{"formula": "Sn2Au3Sb", "sg": "C2/c", "xc": "DFT (r2SCAN)", "unscreened Drude plasma frequency ħω_p [eV]": 4.41, "smallest principal value of unscreened ħω_p [eV]": 3.59, "lowest-energy plasmon [eV]": 11.42, "negative of the ratio of the real to the imaginary part of the permittivity at 633 nm": 0.54, "absorptance averaged over the solar spectrum in the opaque limit [%]": 36, "T_vis of a 10 nm film [%]": 25}
{"formula": "Al2Pd2Ba", "sg": "I4/mmm", "xc": "DFT (r2SCAN)", "unscreened Drude plasma frequency ħω_p [eV]": 5.28, "smallest principal value of unscreened ħω_p [eV]": 3.40, "lowest-energy plasmon [eV]": 10.38, "negative of the ratio of the real to the imaginary part of the permittivity at 633 nm": 1.3, "absorptance averaged over the solar spectrum in the opaque limit [%]": 29, "T_vis of a 10 nm film [%]": 39}
{"formula": "Sr5Pt2In", "sg": "I4/mcm", "xc": "DFT (r2SCAN)", "unscreened Drude plasma frequency ħω_p [eV]": 1.84, "smallest principal value of unscreened ħω_p [eV]": 1.78, "lowest-energy plasmon [eV]": 9.29, "negative of the ratio of the real to the imaginary part of the permittivity at 633 nm": 0.13, "absorptance averaged over the solar spectrum in the opaque limit [%]": 47, "T_vis of a 10 nm film [%]": 35}
{"formula": "Mg2Ga4Ge", "sg": "I4/mmm", "xc": "DFT (r2SCAN)", "unscreened Drude plasma frequency ħω_p [eV]": 4.84, "smallest principal value of unscreened ħω_p [eV]": 2.90, "lowest-energy plasmon [eV]": 13.99, "negative of the ratio of the real to the imaginary part of the permittivity at 633 nm": 0.06, "absorptance averaged over the solar spectrum in the opaque limit [%]": 33, "T_vis of a 10 nm film [%]": 10}
{"formula": "SnTiCu2", "sg": "P63/mmc", "xc": "DFT (r2SCAN)", "unscreened Drude plasma frequency ħω_p [eV]": 2.04, "lowest-energy plasmon [eV]": 14.46, "absorptance averaged over the solar spectrum in the opaque limit [%]": 47, "T_vis of a 10 nm film [%]": 19, "bandwidth of hyperbolic dispersion [eV]": 0.00, "mean imaginary part of the interband dielectric function from 800 to 2500 nm": 26}
{"formula": "ZrNi2B2", "sg": "Cmc21", "xc": "DFT (r2SCAN)", "unscreened Drude plasma frequency ħω_p [eV]": 3.48, "smallest principal value of unscreened ħω_p [eV]": 3.18, "lowest-energy plasmon [eV]": 19.81, "negative of the ratio of the real to the imaginary part of the permittivity at 633 nm": 0.10, "absorptance averaged over the solar spectrum in the opaque limit [%]": 42, "T_vis of a 10 nm film [%]": 24}
{"formula": "Zn3IrCa4", "sg": "Pmm2", "xc": "DFT (r2SCAN)", "unscreened Drude plasma frequency ħω_p [eV]": 3.53, "smallest principal value of unscreened ħω_p [eV]": 2.36, "lowest-energy plasmon [eV]": 10.49, "negative of the ratio of the real to the imaginary part of the permittivity at 633 nm": 0.52, "absorptance averaged over the solar spectrum in the opaque limit [%]": 36, "T_vis of a 10 nm film [%]": 38}
{"formula": "CaNi2Al9", "sg": "I41/amd", "xc": "DFT (r2SCAN)", "unscreened Drude plasma frequency ħω_p [eV]": 3.26, "smallest principal value of unscreened ħω_p [eV]": 3.02, "lowest-energy plasmon [eV]": 15.82, "negative of the ratio of the real to the imaginary part of the permittivity at 633 nm": 0.43, "absorptance averaged over the solar spectrum in the opaque limit [%]": 30, "T_vis of a 10 nm film [%]": 16}
{"formula": "BaNbRhAs2", "sg": "I-4m2", "xc": "DFT (r2SCAN)", "unscreened Drude plasma frequency ħω_p [eV]": 1.95, "smallest principal value of unscreened ħω_p [eV]": 1.29, "lowest-energy plasmon [eV]": 12.37, "absorptance averaged over the solar spectrum in the opaque limit [%]": 58, "T_vis of a 10 nm film [%]": 26, "bandwidth of hyperbolic dispersion [eV]": 0.00}
{"formula": "SnRhSr", "sg": "C2/m", "xc": "DFT (r2SCAN)", "unscreened Drude plasma frequency ħω_p [eV]": 3.05, "smallest principal value of unscreened ħω_p [eV]": 1.42, "lowest-energy plasmon [eV]": 11.91, "negative of the ratio of the real to the imaginary part of the permittivity at 633 nm": 0.25, "absorptance averaged over the solar spectrum in the opaque limit [%]": 46, "T_vis of a 10 nm film [%]": 34}
{"formula": "In4PdRhBa2", "sg": "Amm2", "xc": "DFT (r2SCAN)", "unscreened Drude plasma frequency ħω_p [eV]": 3.73, "smallest principal value of unscreened ħω_p [eV]": 3.60, "lowest-energy plasmon [eV]": 10.72, "negative of the ratio of the real to the imaginary part of the permittivity at 633 nm": 0.15, "absorptance averaged over the solar spectrum in the opaque limit [%]": 43, "T_vis of a 10 nm film [%]": 34}
{"formula": "RhMg2Ca", "sg": "Cmcm", "xc": "DFT (r2SCAN)", "unscreened Drude plasma frequency ħω_p [eV]": 4.30, "smallest principal value of unscreened ħω_p [eV]": 3.91, "lowest-energy plasmon [eV]": 8.75, "negative of the ratio of the real to the imaginary part of the permittivity at 633 nm": 0.67, "absorptance averaged over the solar spectrum in the opaque limit [%]": 33, "T_vis of a 10 nm film [%]": 34}